{"compound": "GaP", "space_group": "F-43m, No. 216", "system": "P PKA, PKA coordinated by 4 Ga, 144-atom supercell, 0 K, recoil direction [0.17 -1 0.01], 48° from the direction to a bonded neighbor, impact parameter 1.6 Å with the Ga atom 4.2 Å ahead", "method": "r2SCAN molecular dynamics", "farthest excursion of the struck atom (after a recoil of 6.91 eV) [Å]": 1.38, "farthest excursion of the struck atom (after a recoil of 9.95 eV) [Å]": 2.21, "farthest excursion of the struck atom (after a recoil of 11.9 eV) [Å]": 2.70, "farthest excursion of the struck atom (after a recoil of 14.3 eV) [Å]": 3.41, "farthest excursion of the struck atom (after a recoil of 15.7 eV) [Å]": 3.90, "farthest excursion of the struck atom (after a recoil of 17.2 eV) [Å]": 6.53}